Simulation summary

According to DFT-r2SCAN, a neutral missing La atom (V_La) (site 3 of 3) in La7Bi2SbN2 (I4/mmm, tetragonal) (24-site supercell) has a DOS within ~0.4 eV of E_F of 0.701 states/eV per atom.

According to DFT-r2SCAN, a K dopant on a Cs site (K_Cs) in Cs2NbClI5 (I4mm, tetragonal) (12.5% K doping) has a DOS within ~0.4 eV of E_F of 0.771 states/eV per atom.

At the DFT-HSE06 level, Y6In2N (Fm-3m, cubic) (remark: doubtful) shows a DOS within ~0.4 eV of E_F of 0.650 states/eV per atom.

At the DFT-PBEsol level, Mo substituting for Ti in TiNi4Cu (F-43m) (1 in 4) shows a DOS within ~0.4 eV of E_F of 0.778 states/eV per atom.

According to HSE12, Mg6PtIn2 (P31m, trigonal) has a DOS within ~0.4 eV of E_F of 0.296 states/eV per atom.

At the DFT-r2SCAN level, a neutral Mo vacancy (15-fold site) in Mo9NiSi6 (C2) (32-atom cell) shows a DOS within ~0.4 eV of E_F of 0.597 states/eV per atom.

At the r²SCAN-L level, a P dopant on a Te site (P_Te) (site 3 of 3) in Hf2TiSe3Te3 (P3m1, trigonal) (1 of 12 replaced) shows a DOS within ~0.4 eV of E_F of 0.211 states/eV per atom.

At the DFT-PBEsol level, a neutral missing In atom (V_In) (next to 4 In and 8 Sc) in Sc2HfIn3 (P4/mmm, tetragonal) (24-site supercell) shows a DOS within ~0.4 eV of E_F of 0.876 states/eV per atom.

According to DFT-HSE06, a Sb dopant on an In site (Sb_In) in Pd3In (Pm-3m, cubic) (1 of 8 replaced) has a DOS within ~0.4 eV of E_F of 0.491 states/eV per atom.

According to DFT-r2SCAN, CrPd14Ag (P4/mmm) has a DOS within ~0.4 eV of E_F of 1.248 states/eV per atom, a spin polarization near the Fermi level of 33.41 % and a largest atomic spin magnetic moment of 3.432 μB.

According to DFT-HSE06, Sc6CoAg2 (Amm2) has a DOS within ~0.4 eV of E_F of 0.980 states/eV per atom.

At the r²SCAN+SOC level, Bi substituting for Sn in Zr6AuSn (Pm-3) (1 in 4) shows a DOS within ~0.4 eV of E_F of 0.789 states/eV per atom.

According to DFT-HSE06, Sc2ZrPd3 (P4/mmm) has a DOS within ~0.4 eV of E_F of 0.682 states/eV per atom.

According to DFT-PBEsol, a neutral Fe-on-Mn antisite defect (Fe_Mn) in Ti2MnFeRh2Al2 (P-4m2, tetragonal) (32-site supercell) has a DOS within ~0.4 eV of E_F of 0.628 states/eV per atom, a spin polarization near the Fermi level of -39.26 %, a net spin magnetic moment per cell of 2.442 μB and a largest atomic spin magnetic moment of 0.897 μB.

According to optPBE-vdW, a neutral O interstitial in Mg2WRh3 (P4/mmm) (24-atom cell) has a DOS within ~0.4 eV of E_F of 0.619 states/eV per atom.

According to DFT-HSE06, a neutral Al interstitial (Al_i) in ZrIn2Al (I4/mmm, tetragonal) (36-site supercell) has a DOS within ~0.4 eV of E_F of 0.223 states/eV per atom.

According to vdW-DF2, RhPd3Te6 (R3, rhombohedral) (remark: doubtful) has a DOS within ~0.4 eV of E_F of 0.492 states/eV per atom.

At the rev-vdW-DF2 level, a neutral missing Te atom (V_Te) (site 4 of 4) in NbWTe4 (P-3m1, trigonal) (48-site supercell) (remark: doubtful: the cells may differ in a second way, such as a distortion that only some of them made, so their differences needn't come from the stated change) shows a DOS within ~0.4 eV of E_F of 0.364 states/eV per atom.

According to DFT-HSE06, a neutral missing Sc atom (V_Sc) in Sc3Pd2Zn3 (P-62m, hexagonal) (24-site supercell) has a DOS within ~0.4 eV of E_F of 0.486 states/eV per atom.

At the MS-PBEl level, PtTe2 (P-3m1) shows a DOS within ~0.4 eV of E_F of 0.396 states/eV per atom.

At the DFT-PBEsol level, La2MnReIn10 (I4/mmm) shows a DOS within ~0.4 eV of E_F of 0.614 states/eV per atom, a spin polarization near the Fermi level of -31.14 %, a largest atomic spin magnetic moment of 3.219 μB and a mixing enthalpy with respect to P4/mmm LaMnIn5 and P4/mmm LaReIn5 of -0.633 meV per atom.

At the DFT (LDA) level, a neutral Ni-on-Al antisite defect (Ni_Al) (next to 9 Al and 3 Ni) in NiCuAl2 (Cm, monoclinic) (36-site supercell) shows a DOS within ~0.4 eV of E_F of 0.558 states/eV per atom.

At the vdW-DF3-opt1 level, a neutral missing Sc atom (V_Sc) in ScTi3 (P6_3/mmc, hexagonal) (24-site supercell) shows a DOS within ~0.4 eV of E_F of 1.475 states/eV per atom.

At the DFT-r2SCAN level, a neutral missing vanadium atom (Va_V) (site 1 of 4) in V15Pt (Pm-3m, cubic) (32-site supercell) shows a DOS within ~0.4 eV of E_F of 1.190 states/eV per atom.